hexagonal AlAs4B3 (space group P-6m2, hexagonal) | PBE (remark: doubtful: it includes the strain energy of another functional's geometry) | E_f: 0.65 eV/atom
MgRuP2 (space group R3m) | PBE | E_f: -0.11 eV/atom
TlAlF4 (space group C2/c) | PET-MAD-S 1.6 (machine-learned potential) | E_f: -3.28 eV/atom
rhombohedral CGeSn2 (space group R3m, rhombohedral) | PET-OMAD-S (machine-learned potential) | E_f: 0.62 eV/atom
VMnAlC (space group P3m1), P3m1 order with 33% unlike pairs | PBE | E_f: -0.35 eV/atom
hexagonal AlCo6W (space group P-6m2, hexagonal) | PBEsol | E_f: -0.13 eV/atom
monoclinic AgCu2Sn (space group Pm, monoclinic) | SevenNet-l3i5 (machine-learned potential) | E_f: 0.03 eV/atom
orthorhombic O8TaTi2V (space group Pmmm, orthorhombic) | SCAN (remark: doubtful: it includes the strain energy of another functional's geometry) | E_f: -3.11 eV/atom
In3PSb2 (space group P3m1) | PBEsol | E_f: -0.07 eV/atom
trigonal Al2C3Hf8N3 (space group P-3m1, trigonal) | MACE-MPA-0 (machine-learned potential) | E_f: -1.18 eV/atom
monoclinic Pt2Se4Te2V (space group C2/m, monoclinic) | PBEsol | E_f: -0.37 eV/atom
rhombohedral As4CdIn4Se (space group R3m, rhombohedral) | MACE-MPA-0 (machine-learned potential) | E_f: -0.32 eV/atom
trigonal ordered In0.25Ga0.75Te0.5Se0.5 (space group P3m1, trigonal) | SevenNet-0+D3(BJ) (machine-learned potential) | E_f: -0.41 eV/atom
monoclinic Cu2LaO4Y (space group C2/m, monoclinic) | PBE | E_f: -2.37 eV/atom
orthorhombic CdFeOTe (space group Cmmm, orthorhombic) | PBE (remark: doubtful: it includes the strain energy of another functional's geometry) | E_f: 0.10 eV/atom
PtPd2NiSi2 (space group P3m1) | PET-OMat-S (machine-learned potential) | E_f: -0.55 eV/atom